First-principles data

Calculations on BaPdZn2 in R-3m with HSE06 yield a calculated band gap of 0.00 eV.
Calculations on NaAlSe<sub>2</sub> in I4/mcm with DD-RSH-CAM yield a calculated band gap of 3.79 eV.
Calculations on SiC in Pnnm with PET-OMAD-S (machine-learned potential) yield a bulk modulus of 196 GPa. Experimentally, SiC (β (cubic), F-43m) has a bulk modulus of 224 GPa.
Calculations on Li<sub>3</sub>PSe<sub>3</sub>S in Cm with HSE06 yield a formation energy of -0.91 eV/atom.
Calculations on KNaLi2Be4P4 in C2/m with PET-OMAD-S+D3(BJ) (machine-learned potential) yield a bulk modulus of 58 GPa.
With vdW-DF, we obtain for PtCuAl2 in I-4m2 a formation energy of -0.58 eV/atom.
Calculations on BeSiBiSb in Cc with PET-OMAD-S (machine-learned potential) yield a transverse speed of sound in a polycrystal of 2.258 km/s and an elastic Debye temperature of 254.3 K.
Calculations on MgPb<sub>4</sub>SSe<sub>4</sub> in R3m with r2SCAN yield a density of 5.715 g/cm³, a mean distance to the nearest neighbour of 2.764 Å, a lattice constant a of 4.227 Å, a lattice constant c of 67.65 Å and a mean distance from the Pb site to its 4 nearest neighbours of 2.963 Å.